{"formula": "MgCd3Hg2Te6", "sg": "P3m1, No. 156", "case": "Ag_Cd (site 1 of 3), substituted fraction x = 1/9", "xc": "r²SCAN", "lattice constant a [Å]": 4.606, "lattice constant c [Å]": 22.77, "mean distance from the doped site to its 4 nearest neighbours [Å]": 2.779, "change in volume per atom [%]": -0.735}
{"formula": "Pb6STe5", "sg": "P-3m1", "xc": "PBEsol", "volume [Å³/atom]": 32.0}
{"formula": "TaIr2", "case": "(010) thin film, with a thickness of about 12 Å", "xc": "r²SCAN", "density of states within about 0.2 eV of the Fermi level [states/eV per atom]": 0.588}
{"formula": "La2Ni4AgP3", "sg": "P-4m2, No. 115", "xc": "r²SCAN+rVV10", "density of states within about 0.4 eV of the Fermi level [states/eV per atom]": 0.537}
{"formula": "ZrNb2WN4", "sg": "P3m1", "case": "(11-20) surface, 4.5 Å film", "xc": "optPBE-vdW", "density of states within about 0.2 eV of the Fermi level [states/eV per atom]": 0.670}
{"formula": "Hf3C2N", "sg": "P-3m1, No. 164", "xc": "r²SCAN+SOC", "calculated band gap [eV]": 0.00}
{"formula": "tetragonal CaSi2", "case": "La_Ca, substituted fraction x = 1/10", "xc": "r²SCAN", "density of states within about 0.4 eV of the Fermi level [states/eV per atom]": 0.258}
{"formula": "LaPtInGa2", "sg": "P4/nmm", "xc": "HSE06", "density of states within about 0.4 eV of the Fermi level [states/eV per atom]": 0.358}
{"formula": "SrHfO3", "sg": "Cmcm, No. 63", "case": "Ir_Sr (4-fold site), substituted fraction x = 1/8", "xc": "N12", "net spin moment of the cell [μB]": 3, "largest spin moment on one atom [μB]": 2.174}
{"formula": "cubic CsK2Sb(110) surface", "case": "d_slab = 12.1 Å", "xc": "SCAN+rVV10", "remark": "doubtful: it includes the strain energy of another functional's geometry", "surface energy [J/m2]": 0.35}
{"formula": "Sc2V3O8", "sg": "C2/m", "case": "(100) surface, 14.9 Å film", "xc": "PBEsol", "surface energy [J/m2]": 1.61}
{"formula": "NbVMo2B4", "sg": "Amm2", "case": "(010) surface, 7.9 Å film", "xc": "HISS", "density of states within about 0.2 eV of the Fermi level [states/eV per atom]": 0.411}